Calculations on the bond-breaking step that turns adsorbed HCN into adsorbed CH plus nitrogen adatom on Al/Co-terminated CoAl(110) with rev-vdW-DF2 (remark: this method missed its lab check) yield a barrier height from the adsorbed reactant to the transition state of 1.60 eV and a transition-state energy relative to the gas-phase reactant of -0.68 eV.
With RPBE//rev-vdW-DF2, we obtain for splitting of chemisorbed C2H2 into adsorbed CHC and a hydrogen adatom on Al-terminated θ-CuAl2(001) a barrier height from the adsorbed reactant to the transition state of 1.61 eV and a transition-state energy relative to the gas-phase reactant of -0.12 eV.
Calculations on the reaction Ta(N(CH3)2)2(NH)* → Ta(N(CH3)2)(NH)* + N(CH3)2* on N-terminated ε-TaN(10-11) with rev-vdW-DF2 (remark: this method missed its lab check) yield a barrier height from the adsorbed reactant to the transition state of 1.14 eV.
With rev-vdW-DF2, we obtain for TiH(NH2)* → TiH* + NH2* on N/Ti-terminated TiN(100) (remark: this method missed its lab check) a barrier height from the adsorbed reactant to the transition state of 1.99 eV.
With RPBE//rev-vdW-DF2, we obtain for the reaction Ni(acac)2* → Ni(acac)* + acac* on Ni/Si-terminated NiSi(111) precovered with 1.3 acac per nm² (1.54 nm² cell, acac: acetylacetonate) (remark: the saddle has no imaginary mode on a rigid slab; DFT didn't follow the whole path; the reactant is unbound in this method, so this means little) a barrier height from the adsorbed reactant to the transition state of 0.08 eV.
With r²SCAN+rVV10//rev-vdW-DF2, we obtain for splitting of CH3C(N)NC(CH2)CH2* into co-products CH2C(CH2)N* and CH3CN* on the (111) face of copper (remark: the same calculation in rev-vdW-DF2 missed its lab check) a barrier height from the adsorbed reactant to the transition state of 1.25 eV.
With RPBE//rev-vdW-DF2, we obtain for SiCl3F(ads) → SiCl3(ads) + F(ads) on tetragonal MoSi2(110) (Mo/Si termination) (remark: only an estimate, as no saddle converged) a barrier height from the adsorbed reactant to the transition state of 0.84 eV and a transition-state energy relative to the gas-phase reactant of 0.45 eV.
With r²SCAN+rVV10//rev-vdW-DF2, we obtain for the bond-breaking step that turns adsorbed AlHI into adsorbed AlH plus iodine adatom on Al/Rh-terminated RhAl(110) (remark: the same calculation in rev-vdW-DF2 missed its lab check; a bond is so stretched that an adsorbate may be little more than its pieces) a barrier height from the adsorbed reactant to the transition state of 0.56 eV.
Calculations on N–Si bond scission of SiN* to N* + Si* over Mo(110) with optB88-vdW//rev-vdW-DF2 (remark: the same calculation in rev-vdW-DF2 missed its lab check) yield a barrier height from the adsorbed reactant to the transition state of 0.31 eV.
With r²SCAN+rVV10//rev-vdW-DF2, we obtain for formation of cyclo[CCCH2CH2CCCH2CH2]* and H* from cyclo[CCCH2CH2CCHCH2CH2]* on the Ir(211) facet (remark: the same calculation in rev-vdW-DF2 missed its lab check; a much lower path may exist) a barrier height from the adsorbed reactant to the transition state of 1.40 eV.
With optB88-vdW//rev-vdW-DF2, we obtain for the reaction Sc(CH3C(O)CHC(CH2)O)(acac)2* → Sc(acac)2* + CH3C(O)CHC(CH2)O* on Al/Sc-terminated Al3Sc(111) (acac: acetylacetonate) (remark: the same calculation in rev-vdW-DF2 missed its lab check) a barrier height from the adsorbed reactant to the transition state of 0.69 eV.
Calculations on the reaction cyclo[C(CHCH3)CHCHCHCH]* → cyclo[C(CHCH2)CHCHCHCH]* + H* on Ru(0001) with optB88-vdW//rev-vdW-DF2 (remark: the same calculation in rev-vdW-DF2 missed its lab check) yield a barrier height from the adsorbed reactant to the transition state of 0.66 eV and a transition-state energy relative to the gas-phase reactant of -2.91 eV.
Calculations on *CNH → *NH + *C on C49-TiSi2(021) (Si-terminated, cell axes a < c < b) with r²SCAN+rVV10//rev-vdW-DF2 (remark: the same calculation in rev-vdW-DF2 missed its lab check) yield a barrier height from the adsorbed reactant to the transition state of 0.75 eV.
With RPBE//rev-vdW-DF2, we obtain for SiClI* → SiCl* + I* on the Si-terminated TaSi2(10-12) surface a barrier height from the adsorbed reactant to the transition state of 0.07 eV.
Calculations on the reaction CpH* → (Cp)* + H* on Si-terminated TiSi(210) (axes b < c < a) with optB88-vdW//rev-vdW-DF2 (remark: the same calculation in rev-vdW-DF2 missed its lab check; the saddle is mainly another motion than the bond's breaking) yield a barrier height from the adsorbed reactant to the transition state of 0.29 eV and a transition-state energy relative to the gas-phase reactant of -0.64 eV.
With optB88-vdW//rev-vdW-DF2, we obtain for the decomposition of surface-bound CCHCHC to surface-bound CCHCC and hydrogen adatom on W(110) (remark: the same calculation in rev-vdW-DF2 missed its lab check) a barrier height from the adsorbed reactant to the transition state of 1.07 eV.